DFT results

Q: What does HSE06 give for C interstitial in a TiN(001)/monoclinic HfO₂(010)/TiN(001) stack containing 7.5 additional O per nm² (0.7 angstrom from the electrode's outer atomic plane at interface no. 1, 9.4×10¹³ per square centimetre) (remark: one site in one model; another form of the defect shifts it differently; only its sign was checked against measurements)?
A: The Δφbn (positive if EWF rises) is 0.00 eV.

Q: What does HSE06 give for Al_Ta in an amorphous-Ta₂O₅ stack between TiN(001) electrodes carrying 5.2×10¹⁴ additional O per cm² (2.8 Å from the outermost electrode layer at interface 1, site with 1 N + 6 O nearest neighbours, areal density 8.6×10¹³ cm⁻²) (remark: one site in one model; includes a wider rearrangement of the stack; only its sign was checked against measurements)?
A: The Δφbn (positive if EWF rises) is -0.01 eV.